Computed values

Q: What does derived from a calculation of effective masses (r2SCAN on HSE06+D3's structure, without spin-orbit coupling) give for Hf2N2IBr in Pmm2?
A: The average in-plane hole effective mass (r2SCAN) is 0.35 m_e.

Task: estimate the derived from a calculation of effective masses (r2SCAN on HSE06+D3's structure, without spin-orbit coupling) result for Zn3Se2Br2 in Pmc21.
Answer: average in-plane hole effective mass (r2SCAN) 0.46 m_e

Q: What does derived from a calculation of effective masses (r2SCAN on HSE06+D3's structure, without spin-orbit coupling) give for Si4CH3Br in P3?
A: The average in-plane hole effective mass (r2SCAN) is 0.47 m_e.

Q: What does derived from a calculation of effective masses (r2SCAN on HSE06+D3's structure, without spin-orbit coupling) give for AlGeSe in P-3m1?
A: The average in-plane hole effective mass (r2SCAN) is 0.26 m_e.